CCSD(T)//ωB97X-D3(BJ) gives the vapor-phase elimination of atomic Cl from GaCl2(NC4H8) to give GaCl(NC4H8) (ligand: pyrrolidino) (remark: not checked against measurements) a 0 K bond dissociation energy of 4.39 eV.
ωB97M-V//ωB97X-D3(BJ) gives the gas-phase dissociation ScCl2(OSiMe3) → ScCl(OSiMe3) + Cl (remark: not checked against measurements) a 0 K bond dissociation energy of 5.25 eV.
r2SCAN-D4//ωB97X-D3(BJ) gives the gas-phase dissociation CoCp(C2Me2)(CO) → CoCp(CO) + MeC≡CMe (C2Me2: 2-butyne) (remark: not checked against measurements) a 0 K bond dissociation energy of 1.31 eV.
CCSD(T)//ωB97X-D3(BJ) gives the gas-phase dissociation Pt(allyl)2 → Pt(allyl) + allyl (remark: not checked against measurements) a 0 K bond dissociation energy of 4.10 eV.
B2GP-PLYP-D3(BJ)//ωB97X-D3(BJ) predicts that the gas-phase dissociation Fe(acac)3 → Fe(acac)2 + acac (acac: acetylacetonato) (remark: not checked against measurements) has a 0 K bond dissociation energy of 2.23 eV.
B2GP-PLYP-D3(BJ)//ωB97X-D3(BJ) predicts that the gas-phase dissociation La(OH)(OiPr)2 → La(OH)(OiPr) + OiPr (remark: not checked against measurements) has a 0 K bond dissociation energy of 4.74 eV.
ωB97M-V//ωB97X-D3(BJ) predicts that the gas-phase dissociation Pt(MeCp)HMe2 → Pt(MeCp)HMe + CH3 (remark: not checked against measurements) has a 0 K bond dissociation energy of 2.33 eV.
ωB97M-V//ωB97X-D3(BJ) gives the gas-phase dissociation MnCp(CO)2(PF3) → MnCp(CO)2 + PF3 (remark: not checked against measurements; the double hybrid and the other functionals disagree; a ground state's spin is unsure) a 0 K bond dissociation energy of 1.83 eV.
CCSD(T)//ωB97X-D3(BJ) predicts that the reaction Ru(CO)3(NH3)(g) → Ru(CO)3(g) + NH3(g) (remark: not checked against measurements; some of this molecule's thresholds have a large triples correction) has a 0 K bond dissociation energy of 1.50 eV.
r2SCAN-D4//ωB97X-D3(BJ) predicts that the gas-phase dissociation BMe2(acac) → BMe2 + acac (acac: acetylacetonato) (remark: not checked against measurements) has a 0 K bond dissociation energy of 5.37 eV.
r2SCAN-D4//ωB97X-D3(BJ) predicts that the gas-phase dissociation Ti(NEt2)4 → Ti(NEt2)3 + NEt2 (remark: not checked against measurements) has a 0 K bond dissociation energy of 3.21 eV.
CCSD(T)//ωB97X-D3(BJ) gives the gas-phase dissociation Y(vinyl)3 → Y(vinyl)2 + C2H3 (remark: not checked against measurements) a 0 K bond dissociation energy of 3.54 eV.
CCSD(T)//ωB97X-D3(BJ) gives the gas-phase dissociation HfCl2(OiPr) → HfCl2 + OiPr (remark: not checked against measurements; spin-contaminated) a 0 K bond dissociation energy of 5.39 eV.
PBE0-D3(BJ)//ωB97X-D3(BJ) gives gas-phase MoF5(hmds) → MoF5 + hmds (hmds: bis(trimethylsilyl)amido) (remark: not checked against measurements) a 0 K bond dissociation energy of 2.36 eV.
PBE0-D3(BJ)//ωB97X-D3(BJ) predicts that the gas-phase dissociation MnCp(CO)2(PH3) → Mn(CO)2(PH3) + Cp (remark: not checked against measurements; the double hybrid and the other functionals disagree) has a 0 K bond dissociation energy of 4.27 eV.
B2GP-PLYP-D3(BJ)//ωB97X-D3(BJ) gives the gas-phase dissociation TaCl3(OiPr)2 → TaCl2(OiPr)2 + Cl (remark: not checked against measurements) a 0 K bond dissociation energy of 4.33 eV.
ωB97M-V//ωB97X-D3(BJ) predicts that the gas-phase dissociation BMe3(PMe3) → BMe3 + PMe3 (remark: not checked against measurements) has a 0 K bond dissociation energy of 0.66 eV.
B2GP-PLYP-D3(BJ)//ωB97X-D3(BJ) predicts that the gas-phase dissociation BMe2(CH2Ph) → BMe(CH2Ph) + CH3 (remark: not checked against measurements) has a 0 K bond dissociation energy of 4.35 eV.
CCSD(T)//ωB97X-D3(BJ) gives the reaction Ta(SH)5(g) → Ta(SH)4(g) + SH(g) (remark: not checked against measurements) a 0 K bond dissociation energy of 2.57 eV.
B2GP-PLYP-D3(BJ)//ωB97X-D3(BJ) predicts that the reaction SbH2(NiPr2)(g) → SbH2(g) + NiPr2(g) (remark: not checked against measurements) has a 0 K bond dissociation energy of 2.00 eV.
r2SCAN-D4//ωB97X-D3(BJ) predicts that the gas-phase dissociation Hf(vinyl)(NMe2)3 → Hf(NMe2)3 + C2H3 (remark: not checked against measurements) has a 0 K bond dissociation energy of 3.63 eV.
B2GP-PLYP-D3(BJ)//ωB97X-D3(BJ) gives the gas-phase dissociation Zr(SiH3)(NMe2)3 → Zr(NMe2)3 + SiH3 (remark: not checked against measurements) a 0 K bond dissociation energy of 2.95 eV.
B2GP-PLYP-D3(BJ)//ωB97X-D3(BJ) gives loss of the acac ligand from gas-phase Pt(OH)(acac) to give Pt(OH) (acac: acetylacetonato) (remark: not checked against measurements) a 0 K bond dissociation energy of 3.58 eV.
PBE0-D3(BJ)//ωB97X-D3(BJ) gives the gas-phase dissociation NbCl5(NCMe) → NbCl5 + MeCN (NCMe: acetonitrile) (remark: not checked against measurements) a 0 K bond dissociation energy of 0.74 eV.